Simulation summary

Cs2LiAgSe2 [Ibam]; r²SCAN+rVV10; effective mass of electrons: 0.28 m_0
C13H12N4O2 [P2_1/m]; r²SCAN+rVV10; effective mass of electrons: 1.90 m_0
dichromium trisulfide (Cr2S3) [P-1]; r²SCAN; effective mass of electrons: 2.00 m_0
Ba2AmS6 [P42/nmc]; r²SCAN+rVV10; effective mass of electrons: 4.60 m_0
magnesium metasilicate (MgSiO3) [Pbca]; r²SCAN; effective mass of electrons: 0.44 m_0
lead titanium tungsten oxide (PbTiWO6) [P-31c]; r²SCAN; effective mass of electrons: 1.50 m_0
zinc vanadium oxide (Zn2V3O8) [P-1]; r²SCAN+U; effective mass of electrons: 5.00 m_0
barium zinc phosphide (BaZnP14) [Pnma]; r²SCAN; effective mass of electrons: 0.89 m_0
calcium beryllium oxide (CaBeO2) [P3_121]; r²SCAN; effective mass of electrons: 1.20 m_0
Li3SO4H [P2_1/m]; r²SCAN+rVV10; effective mass of electrons: 1.30 m_0
La6TeO12 [R-3]; r²SCAN; effective mass of electrons: 1.20 m_0
potassium lithium barium hydride (KLiBaH4) [Cmcm]; r²SCAN; effective mass of electrons: 0.63 m_0
Cd2PaPuO8 [Cmmm]; r²SCAN; effective mass of electrons: 25.00 m_0
CsClF4 [I4/mcm]; r²SCAN; effective mass of electrons: 2.30 m_0
ReK3TeO8 [R3m]; r²SCAN; effective mass of electrons: 26.00 m_0
C8H20AlNO [P-1]; r²SCAN+rVV10; effective mass of electrons: 1.20 m_0